DFT results

Crystal	Space group	System	Functional	Remark	Result
tetragonal C4 Cd1 Hg1 N4 S4	I4̄	-	r2SCAN	-	static εr 6.7
Lu5In	P4/mmm	-	PBEsol	-	enthalpy of formation -0.15 eV per atom
tetragonal In1 N4 Sc1 Y2	P4/mmm	biaxially strained by -1.5% in the (001) plane, cell otherwise fixed	HSE06	-	calculated min. direct gap 1.157 eV; energy relative to the unstrained structure 9.039 meV/atom; average in-plane stress (tensile positive) -7.244 GPa
tetragonal C1 Hf1 N3 Ti3	I4mm	-	MACE-MPA-0 (machine-learned potential)	without LO-TO splitting	highest-frequency Γ mode without LO–TO splitting 619 cm-1
Sc2TeSe	P-6m2	-	WC	-	calculated bandgap energy 0.00 eV
Nb2MoO8	P1	+1.6% biaxial strain in the (001) plane	PBEsol	-	energy relative to the unstrained structure 4.431 meV/atom; average in-plane stress (tensile positive) 3.024 GPa
Sr5MgS6	C2/m	-	HSE06	without LO-TO splitting	highest-frequency Γ mode without LO–TO splitting 265 cm-1
tetragonal Mg2 Ru2 Y1	I4/mmm	-	SevenNet-0 (machine-learned potential)	-	compression modulus 94 GPa
tetragonal Fe1 Ir3	I4/mmm	-	PBEsol+SOC	-	electronic DOS in a window of about ±0.2 eV centered on the Fermi energy 1.078 states/eV per atom; max. atomic spin moment ms 2.563 Bohr magnetons; largest absolute orbital contribution to an atom's magnetic moment 0.088 Bohr magnetons
hexagonal N6 Nb1 Ta4 V1	P6̄	-	HSE06	-	enthalpy of formation -1.25 eV per atom
orthorhombic Ag1 B1 Se1 Te1	I2₁2₁2₁	-	optB88-vdW	doubtful: it includes the strain energy of another functional's geometry	enthalpy of formation 0.08 eV per atom
monoclinic K1 Na2 S3 Sb1 Se1	Cm	-	evGW@r2SCAN	-	calculated bandgap energy 4.44 eV